First-principles data

compound  space group  system  functional  remark  net magnetic moment of the simulation cell (spin only) [Bohr magnetons]  max. atomic spin moment m_s [Bohr magnetons]
wolframite-type GaTaO4  P2/c  Hg substituting for Ga, 1 in 4  LDA+U  doubtful: the moment doesn't fit the electron count, so bands are partly filled on this k-mesh  0.671  0.129
Sb2Se2Te  R-3m  V substituting for Sb, 1 in 14  r2SCAN  -  2  2.269
wolframite-type InVO4  P2/c  Ga substituting for V, 1 in 4  r2SCAN  -  2  0.734
CdAs2  I4122  Bi substituting for Cd, 1 in 8  MS-PBEl  doubtful: the moment doesn't fit the electron count, so bands are partly filled on this k-mesh  0.581  0.114
LaK₂RbBr₆  R3, no. 146  Ba atom occupying a La lattice site, substituted fraction x = 1/4  r2SCAN+D3(BJ)-ATM  -  0.997  0.188
LiCdBO3  P-6  neutral Cd vacancy, 36-atom cell  PBEsol  doubtful  0.336  0.236
Al₅ScN₆  P3m1, no. 156  neutral vacancy on the N sublattice (site 2 of 6), 48 atoms per supercell  PBEsol  -  1  0.101
PtFeSc₂  Fm3̄m, no. 225  Ni atom occupying a Fe lattice site, substituted fraction x = 1/8  LDA  doubtful  0.001  0.000
PdMnO₄  C2/m, no. 12  neutral vacancy on the O sublattice (next to 1 Mn and 2 Pd), 36 atoms per supercell  rVV10  not the ground state  18  2.572
Mg3Nb2O7F  P1  close pair  PBEsol  -  2  0.386
RuLaBa₂O₆  P1̄, no. 2  As atom occupying an O lattice site (site 3 of 3), substituted fraction x = 1/18  r2SCAN+rVV10  not the ground state  8  1.648
GeS₂  P4₂/nmc, no. 137  Re atom occupying a Ge lattice site, substituted fraction x = 1/8  rVV10  doubtful  0.104  0.050